According to r2SCAN meta-GGA, Cl1 F4 K5 in R-3m has an electron mass (in the ab plane) of 0.56 m_e and an electron mass (along c) of 0.57 m_e.
According to r2SCAN+rVV10, C7H15ClN2O4 in P1 has an electron mass (at 21° from [111]) of 0.65 m_e, an electron mass (at 20° from [11−1]) of 0.77 m_e and an electron mass (at 9° from [1−10]) of 1.0 m_e.
According to r2SCAN meta-GGA, N2 O1 Zr2 in P1 has an electron mass (at 18° from [1−1−1]) of 0.61 m_e, an electron mass (at 26° from [101]) of 0.71 m_e and an electron mass (at 13° from [11−1]) of 0.72 m_e.
At the r2SCAN meta-GGA level, Ba2 F1 In1 O3 in P4/nmm shows an electron mass (in the ab plane) of 0.32 m_e and an electron mass (along c) of 0.76 m_e.
According to r2SCAN+rVV10, C11H9Br3Cu2N2O2 in P-1 has an electron mass (at 3° from b) of 5.5 m_e, an electron mass (at 6° from the normal to the bc plane) of 12 m_e and an electron mass (at 16° from c) of 39 m_e.
According to r2SCAN meta-GGA, Am2 Ba1 Fr2 O7 in I4/mmm has an electron mass (in the ab plane) of 2.7 m_e.
According to r2SCAN meta-GGA, Ge1 Mg2 Se4 in Pnma has an electron mass (along c) of 0.40 m_e, an electron mass (along b) of 0.48 m_e and an electron mass (along a) of 0.70 m_e.
According to r2SCAN meta-GGA, Au1 Li2 Na1 O2 in Pnnm has an electron mass (along b) of 0.41 m_e, an electron mass (along c) of 0.90 m_e and an electron mass (along a) of 0.98 m_e.